aqueous [Al(C2O4)3]³⁻, octahedral, singlet, ligand bound by 6 carboxyl O; ligand, in any protonation state: oxalate | ωB97M-V/SMD//B3LYP-D4 with 12 explicit outer waters | total outer-water charge (IAO) -0.60 e
LaScO3 in its perovskite form, Pnma (No. 62), zero-stress lattice, pseudocubic setting a ≤ b ≤ c, mechanically clamped single domain at 0 K | LDA | static κ along the a axis 30.6 | static dielectric constant along b 29.3 | static dielectric constant along c 29.3
2H-tungsten disulfide, C(W) | r²SCAN+rVV10 | Bader charge of the C atom in charge state 0 -0.58 e | Bader charge of the C atom in charge state -1 -0.57 e
In-Ga-Zn oxide (amorphous, 1:3:2 metal atomic ratio), Ga atom (bonded to 4 O; 3.41 Å from the defect) at an O vacancy (charge 0; the missing O was bonded to 2 Ga and 1 Zn; nearest metals Ga at 1.5 Å, Ga at 1.8 Å, Zn at 2.7 Å, Ga at 3.4 Å and Zn at 3.5 Å) | r²SCAN (remark: such values missed their lab check; a learned potential made the glass) | quadrupole interaction constant C_Q of the ⁷¹Ga nucleus -12.0 MHz | quadrupolar asymmetry parameter η_Q 0.66
β-silicon nitride, C(i), charge +1, spin 1/2, about C1 symmetry, nucleus: Si with 4 N at 1.71 to 1.89 Å, 2.74 Å from the atom with the most spin | r²SCAN on HSE06 geometries | local spin population from Voronoi analysis 0.021 electrons
single Ru adatom on one layer of pseudomorphic Au on W(110) | transition-state theory on r²SCAN+rVV10 (remark: not checked against measurements; the added element's arrangement is assumed) | adatom hop rate per path along the easy diffusion direction at 25 °C 64000 s⁻¹ | adatom hop rate per path along the easy diffusion direction at 100 °C 2.1e+06 s⁻¹ | adatom hop rate per path along the easy diffusion direction at 250 °C 1.2e+08 s⁻¹ | adatom hop rate per path along the easy diffusion direction at 400 °C 1.1e+09 s⁻¹
Si-Ge bond oxidation in an aqueous medium with HO2⁻ as the oxidant (SiGe represented by a SiH(SiH3)2-GeH3 cluster), explicit solvation by 3 extra waters, 1 molar etchant, oxidation in more than one elementary step | ωB97M-V/SMD//B3LYP-D4 (remark: this method missed its lab check; ωB97M-V's barriers for Ge and SiGe are far above those from measured etch rates) | ΔG‡ at 25 °C (maximum rise in G from the reactants or any prior minimum) 49.9 kJ mol⁻¹ | log10 of the pseudo-first-order Eyring rate constant per bond in s⁻¹ at 25 °C and 1 mol/L etchant 4.0 | log_10 of the second-order transition-state theory rate constant per bond in M⁻¹ s⁻¹ (25 °C, dilute limit) 4.0
stepped silicon (001)-(2×1) surface, rebonded SB edge structure, all other surface sites capped by H, reaction Si3H8(g) → Si2H5* + SiH3* (dissociative adsorption) at the two atoms of the upper terrace's last dimer (bare Si and bare Si), 4.73 nm² surface cell | transition-state theory on rev-vdW-DF2//r²SCAN+rVV10 (remark: r2SCAN+rVV10 missed its lab check on barriers) | common logarithm of the barrier-crossing frequency per free site, in s⁻¹, from the gas at 1 Torr and 400 °C 0.0 | common logarithm of the barrier-crossing frequency per free site, in s⁻¹, from the gas at 1 Torr and 600 °C 0.2 | common logarithm of the barrier-crossing frequency per free site, in s⁻¹, from the gas at 1 Torr and 800 °C 0.4 | common logarithm of the barrier-crossing frequency per free site, in s⁻¹, from the gas at 1 Torr and 1000 °C 0.5 | log10 k (s⁻¹) for barrier crossing from the adsorbed state, 400 °C 8.3 | log10 k (s⁻¹) for barrier crossing from the adsorbed state, 600 °C 9.1